Computed values

ensemble Monte Carlo (on r2SCAN's valleys corrected by HSE06, with an input set by hand) predicts that tetragonal Be1 Cu2 Ge1 S4 [#121] (bands: hse06, direction: fastest, kelvin: 300, field: 100, length: 50, deformation: 0.5) (remark: with an input chosen by hand) has an electron peak velocity v_peak of 1.19 10⁷ cm/s, a field strength at which the electron drift velocity rises to 90% of its maximum of 67 kV/cm, a (v_peak − v_d(2E_peak))/v_peak for electrons of 11 %, an electron drift velocity at 100 kV/cm of 1.18 10⁷ cm/s, an average energy per electron in an electric field of 100 kV/cm of 0.128 eV and a mean electron velocity over the first 50 nm of travel (E = 100 kV/cm) of 1.19 10⁷ cm/s. ensemble Monte Carlo (on r2SCAN's valleys corrected by HSE06) predicts that sulvanite-type Cu₃TaSe₄ has an electron peak velocity v_peak of 0.31 10⁷ cm/s, a field strength at which the electron drift velocity rises to 90% of its maximum of 84 kV/cm, a longitudinal electron mobility (∥ E, Monte Carlo) of 59 cm2/V·s, an average energy per electron in an electric field of 100 kV/cm of 0.091 eV, a mean electron velocity over the first 50 nm of travel (E = 100 kV/cm) of 0.30 10⁷ cm/s and an electron drift velocity at 100 kV/cm of 0.29 10⁷ cm/s. ensemble Monte Carlo (on r2SCAN's valleys corrected by HSE06, with an input set by hand) predicts that monoclinic As1 Rh1 Sb1 [#14] (bands: hse06, direction: fastest, kelvin: 300, field: 100, length: 50, height: 0.085) (remark: with an input chosen by hand) has an electron peak velocity v_peak of 0.46 10⁷ cm/s, a field strength at which the electron drift velocity rises to 90% of its maximum of 13 kV/cm, a (v_peak − v_d(2E_peak))/v_peak for electrons of 5 %, an electron drift velocity at 100 kV/cm of 0.42 10⁷ cm/s, an average energy per electron in an electric field of 100 kV/cm of 0.143 eV and a mean electron velocity over the first 50 nm of travel (E = 100 kV/cm) of 0.47 10⁷ cm/s. ensemble Monte Carlo (on r2SCAN's valleys corrected by HSE06, with an input set by hand) gives monoclinic Ag2 O4 Si1 Zn1 [#7] (bands: hse06, direction: fastest, kelvin: 300, field: 100, length: 50, deformation: 2.3) (remark: with an input chosen by hand) an electron peak velocity v_peak of 1.91 10⁷ cm/s, a field strength at which the electron drift velocity rises to 90% of its maximum of 290 kV/cm, an electron peak-velocity field of 400 kV/cm, an electron drift velocity at 100 kV/cm of 0.82 10⁷ cm/s, an average energy per electron in an electric field of 100 kV/cm of 0.055 eV and a mean electron velocity over the first 50 nm of travel (E = 100 kV/cm) of 0.78 10⁷ cm/s. ensemble Monte Carlo (on r2SCAN's valleys corrected by HSE06, with an input set by hand) gives α-AgGaO₂ (bands: hse06, direction: fastest, kelvin: 300, field: 300, length: 50, mass: 0.29) (remark: with an input chosen by hand, still rising where the simulation ends) an electron peak velocity v_peak of 2.18 10⁷ cm/s. ensemble Monte Carlo (on r2SCAN's valleys corrected by HSE06) predicts that perovskite BaSnO₃ has an electron peak velocity v_peak of 2.629 10⁷ cm/s, a field strength at which the electron drift velocity rises to 90% of its maximum of 220 kV/cm, a longitudinal electron mobility (∥ E, Monte Carlo) of 260 cm2/V·s, an average energy per electron in an electric field of 100 kV/cm of 0.062 eV, a mean electron velocity over the first 50 nm of travel (E = 100 kV/cm) of 1.36 10⁷ cm/s and an electron drift velocity at 100 kV/cm of 1.44 10⁷ cm/s. ensemble Monte Carlo (on r2SCAN's valleys corrected by HSE06) gives tetragonal Cs1 Mg4 P3 [#123] an electron peak velocity v_peak of 1.22 10⁷ cm/s, a field strength at which the electron drift velocity rises to 90% of its maximum of 150 kV/cm, a longitudinal electron mobility (∥ E, Monte Carlo) of 100 cm2/V·s, an average energy per electron in an electric field of 100 kV/cm of 0.088 eV, a mean electron velocity over the first 50 nm of travel (E = 100 kV/cm) of 0.80 10⁷ cm/s and an electron drift velocity at 100 kV/cm of 0.84 10⁷ cm/s. Monte Carlo on r2SCAN's valleys predicts that orthorhombic As2 Rb2 Sn1 [#72] (bands: r2scan, direction: fastest, kelvin: 300, field: 100, length: 50) (remark: still rising where the simulation ends) has an electron peak velocity v_peak of 0.43 10⁷ cm/s. ensemble Monte Carlo (on r2SCAN's valleys corrected by HSE06, with an input set by hand) predicts that tetragonal ordered Mg₀.₈Zn₀.₂Se [#82] (bands: hse06, direction: fastest, kelvin: 300, field: 100, length: 50, height: 1.34) (remark: with an input chosen by hand) has an electron peak velocity v_peak of 1.86 10⁷ cm/s, a field strength at which the electron drift velocity rises to 90% of its maximum of 63 kV/cm, an electron peak-velocity field of 81 kV/cm, a (v_peak − v_d(2E_peak))/v_peak for electrons of 29 %, an electron drift velocity at 100 kV/cm of 1.76 10⁷ cm/s and an average energy per electron in an electric field of 100 kV/cm of 0.723 eV. ensemble Monte Carlo (on r2SCAN's valleys corrected by HSE06) gives Rb2PdP2 [Cmcm] (remark: with couplings borrowed from higher states, still rising where the simulation ends) an electron peak velocity v_peak of 0.40 10⁷ cm/s. ensemble Monte Carlo (on r2SCAN's valleys corrected by HSE06, with an input set by hand) predicts that tetragonal Al2 Hg1 Te4 [#82] (bands: hse06, direction: fastest, kelvin: 300, field: 100, length: 50, height: 0.45) (remark: with an input chosen by hand) has an electron peak velocity v_peak of 0.81 10⁷ cm/s, a field strength at which the electron drift velocity rises to 90% of its maximum of 33 kV/cm, a (v_peak − v_d(2E_peak))/v_peak for electrons of 15 %, an electron drift velocity at 100 kV/cm of 0.70 10⁷ cm/s, an average energy per electron in an electric field of 100 kV/cm of 0.409 eV and a mean electron velocity over the first 50 nm of travel (E = 100 kV/cm) of 1.27 10⁷ cm/s. ensemble Monte Carlo (on r2SCAN's valleys corrected by HSE06, with an input set by hand) gives monoclinic In2 Se1 Te2 [#9] (bands: hse06, direction: fastest, kelvin: 300, field: 100, length: 50, height: 0.79) (remark: with an input chosen by hand) an electron peak velocity v_peak of 1.12 10⁷ cm/s, a field strength at which the electron drift velocity rises to 90% of its maximum of 17 kV/cm, an electron peak-velocity field of 22 kV/cm, a (v_peak − v_d(2E_peak))/v_peak for electrons of 29 %, an electron drift velocity at 100 kV/cm of 0.51 10⁷ cm/s and an average energy per electron in an electric field of 100 kV/cm of 0.860 eV. ensemble Monte Carlo (on r2SCAN's valleys corrected by HSE06) gives trigonal Ba1 Bi2 O6 [#162] (bands: hse06, direction: fastest, kelvin: 300, field: 100, length: 50) an electron peak velocity v_peak of 1.51 10⁷ cm/s, a field strength at which the electron drift velocity rises to 90% of its maximum of 360 kV/cm, an electron drift velocity at 100 kV/cm of 0.64 10⁷ cm/s, an average energy per electron in an electric field of 100 kV/cm of 0.051 eV, a mean electron velocity over the first 50 nm of travel (E = 100 kV/cm) of 0.62 10⁷ cm/s and a longitudinal electron mobility (∥ E, Monte Carlo) of 79 cm2/V·s. ensemble Monte Carlo (on r2SCAN's valleys corrected by HSE06, with an input set by hand) gives chalcopyrite MgSiAs₂ [#122] (bands: hse06, direction: fastest, kelvin: 300, field: 100, length: 50, height: 0.53) (remark: with an input chosen by hand) an electron peak velocity v_peak of 1.24 10⁷ cm/s, a field strength at which the electron drift velocity rises to 90% of its maximum of 35 kV/cm, an electron peak-velocity field of 50 kV/cm, a (v_peak − v_d(2E_peak))/v_peak for electrons of 22 %, an electron drift velocity at 100 kV/cm of 0.96 10⁷ cm/s and an average energy per electron in an electric field of 100 kV/cm of 0.497 eV. ensemble Monte Carlo (on r2SCAN's valleys corrected by HSE06, with an input set by hand) gives Cu2ZnSiSe3S [P1] (bands: hse06, direction: fastest, kelvin: 300, field: 20, length: 50, mass: 0.18, screening: 0.038) (remark: with an input chosen by hand) an electron peak velocity v_peak of 1.36 10⁷ cm/s, a field strength at which the electron drift velocity rises to 90% of its maximum of 29 kV/cm, an electron peak-velocity field of 41 kV/cm, a (v_peak − v_d(2E_peak))/v_peak for electrons of 22 %, an electron drift velocity at 20 kV/cm of 0.99 10⁷ cm/s and an average energy per electron in an electric field of 20 kV/cm of 0.063 eV. ensemble Monte Carlo (on r2SCAN's valleys corrected by HSE06, with an input set by hand) predicts that tetragonal Be1 Hg1 S2 [#122] (bands: hse06, direction: fastest, kelvin: 300, field: 100, length: 50, alpha: 0.34) (remark: with an input chosen by hand) has an electron peak velocity v_peak of 1.59 10⁷ cm/s, a field strength at which the electron drift velocity rises to 90% of its maximum of 66 kV/cm, an electron peak-velocity field of 86 kV/cm, a (v_peak − v_d(2E_peak))/v_peak for electrons of 35 %, an electron drift velocity at 100 kV/cm of 1.54 10⁷ cm/s and an average energy per electron in an electric field of 100 kV/cm of 0.416 eV. ensemble Monte Carlo (on r2SCAN's valleys corrected by HSE06, with an input set by hand) gives monoclinic Ag2 Cd1 Se2 Si1 Te2 [#5] (bands: hse06, direction: fastest, kelvin: 300, field: 20, length: 50, alpha: 5, height: 0.17) (remark: with an input chosen by hand) an electron peak velocity v_peak of 0.85 10⁷ cm/s, a field strength at which the electron drift velocity rises to 90% of its maximum of 13 kV/cm, a (v_peak − v_d(2E_peak))/v_peak for electrons of 13 %, an electron drift velocity at 20 kV/cm of 0.848 10⁷ cm/s, an average energy per electron in an electric field of 20 kV/cm of 0.124 eV and a mean electron velocity over the first 50 nm of travel (E = 20 kV/cm) of 0.92 10⁷ cm/s. ensemble Monte Carlo (on r2SCAN's valleys corrected by HSE06) predicts that CuAu-ordered GaAlAs2 [P-4m2] (bands: hse06, direction: fastest, kelvin: 300, field: 100, length: 50) has an electron peak velocity v_peak of 1.20 10⁷ cm/s, a field strength at which the electron drift velocity rises to 90% of its maximum of 11 kV/cm, a (v_peak − v_d(2E_peak))/v_peak for electrons of 9 %, an electron drift velocity at 100 kV/cm of 0.99 10⁷ cm/s, an average energy per electron in an electric field of 100 kV/cm of 0.373 eV and a mean electron velocity over the first 50 nm of travel (E = 100 kV/cm) of 1.88 10⁷ cm/s. ensemble Monte Carlo (on r2SCAN's valleys corrected by HSE06) predicts that orthorhombic ordered Mg₀.₅Zn₀.₅O [#33] (bands: hse06, direction: fastest, kelvin: 300, field: 300, length: 50) (remark: still rising where the simulation ends) has an electron peak velocity v_peak of 2.53 10⁷ cm/s. ensemble Monte Carlo (on r2SCAN's valleys corrected by HSE06, with an input set by hand) predicts that Li2SnN2 [P-3m1] (bands: hse06, direction: fastest, kelvin: 300, field: 300, length: 50, alpha: 0.1) (remark: with an input chosen by hand) has an electron peak velocity v_peak of 2.43 10⁷ cm/s, a field strength at which the electron drift velocity rises to 90% of its maximum of 160 kV/cm, an electron peak-velocity field of 220 kV/cm, a (v_peak − v_d(2E_peak))/v_peak for electrons of 31 %, an electron drift velocity at 300 kV/cm of 2.17 10⁷ cm/s and an average energy per electron in an electric field of 300 kV/cm of 0.699 eV. ensemble Monte Carlo (on r2SCAN's valleys corrected by HSE06) gives tetragonal Ag1 Cd2 In1 Se4 [#121] (bands: hse06, direction: fastest, kelvin: 300, field: 100, length: 50) an electron peak velocity v_peak of 1.86 10⁷ cm/s, a field strength at which the electron drift velocity rises to 90% of its maximum of 13 kV/cm, an electron peak-velocity field of 17 kV/cm, a (v_peak − v_d(2E_peak))/v_peak for electrons of 33 %, a mean electron velocity over the first 50 nm of travel (E = 100 kV/cm) of 4.19 10⁷ cm/s and a longitudinal electron mobility (∥ E, Monte Carlo) of 1500 cm2/V·s. ensemble Monte Carlo (on r2SCAN's valleys corrected by HSE06) predicts that cubic ordered Hg₀.₂₅Cd₀.₇₅Te [#215] (bands: hse06, direction: fastest, kelvin: 300, field: 100, length: 50) has an electron peak velocity v_peak of 1.42 10⁷ cm/s, a (v_peak − v_d(2E_peak))/v_peak for electrons of 23 % and a mean electron velocity over the first 50 nm of travel (E = 100 kV/cm) of 4.75 10⁷ cm/s. ensemble Monte Carlo (on r2SCAN's valleys corrected by HSE06, with an input set by hand) gives BaCd2O3 [Imm2] (bands: hse06, direction: fastest, kelvin: 300, field: 300, length: 50, screening: 0.1943) (remark: with an input chosen by hand) an electron peak velocity v_peak of 1.97 10⁷ cm/s, a field strength at which the electron drift velocity rises to 90% of its maximum of 250 kV/cm, an electron drift velocity at 300 kV/cm of 1.93 10⁷ cm/s, an average energy per electron in an electric field of 300 kV/cm of 0.372 eV, a mean electron velocity over the first 50 nm of travel (E = 300 kV/cm) of 1.90 10⁷ cm/s and a longitudinal electron mobility (∥ E, Monte Carlo) of 120 cm2/V·s. ensemble Monte Carlo (on r2SCAN's valleys corrected by HSE06, with an input set by hand) predicts that tetragonal Ge1 S4 Zn2 [#82] (bands: hse06, direction: fastest, kelvin: 300, field: 100, length: 50, height: 0.01) (remark: with an input chosen by hand) has an electron peak velocity v_peak of 0.96 10⁷ cm/s, a field strength at which the electron drift velocity rises to 90% of its maximum of 120 kV/cm, a (v_peak − v_d(2E_peak))/v_peak for electrons of 12 %, an electron drift velocity at 100 kV/cm of 0.81 10⁷ cm/s, an average energy per electron in an electric field of 100 kV/cm of 0.077 eV and a mean electron velocity over the first 50 nm of travel (E = 100 kV/cm) of 0.783 10⁷ cm/s.